First-principles data

Within r2SCAN-L, trigonal Al$_2$Si$_2$Ti (space group P$\bar{3}$m1, no. 164) is found to have a density of states within about 0.2 eV of the Fermi level of 0.343 states/eV per atom.
Hf3S2Se2Te2 (space group P3m1) (-2.25% biaxial strain in the (0001) plane, other dimensions held) was studied in r2SCAN+D3(BJ), where its lowest optical phonon at the zone centre (negative if imaginary) equals 18.23 cm⁻¹.
Within GGA-PBEsol, Y2Cu2GeSn (space group P3m1) is found to have a bulk modulus of 93 GPa.
Within HSE, tetragonal AuCu$_2$Zn (space group I$\bar{4}$m2, no. 119) is found to have a theoretical band gap of 0.00 eV.
Within DFT-LDA, hexagonal OSr (space group P6$_3$/mmc, no. 194) (at the lattice parameters of BaO) is found to have a theoretical band gap of 2.12 eV. In experiments on unstrained OSr (Fm-3m), the band gap is 5.77 eV.
Within r²SCAN, orthorhombic HfN$_4$TiW$_2$ (space group Pmm2, no. 25) is found to have a theoretical band gap of 0.00 eV.
Within optB88-vdW, monoclinic AsO$_8$PSrZr (space group Cm, no. 8) (remark: doubtful) is found to have a hole mass (harmonic mean over directions) of 4.894 m_e.
Within PET-OMAD-S (machine-learned potential), tetragonal Hg$_2$Si$_2$Sr (space group I4/mmm, no. 139) (remark: without LO-TO splitting) is found to have a highest zone-center phonon of 222 cm⁻¹.
cubic AgCr$_4$NiSe$_8$ (space group F$\bar{4}$3m, no. 216) was studied in r²SCAN (remark: doubtful: the run may have ended in a false, metastable or unconverged electronic or spin state), where its lowest optical phonon at the zone centre (negative if imaginary) equals -410.0 cm⁻¹.
tetragonal AgEuFTe (space group P4/nmm, no. 129) was studied in r²SCAN (remark: doubtful), where its hole mass (harmonic mean over directions) equals 3.901 m_e.
Within B3PW91, MgCd2PbSSe3 (space group Pm) is found to have a theoretical band gap of 1.54 eV.
monoclinic CdHg$_2$In$_3$S$_3$Sb$_3$ (space group Cm, no. 8) was studied in GGA-PBEsol, where its formation energy equals -0.19 eV per atom.